C₁₀H₁₀O₄Te₂ [#2], at 1.5 GPa | HSE06+D3 | calculated direct band gap 3.582 eV | m_h* (harmonic average over directions) 1.006 m₀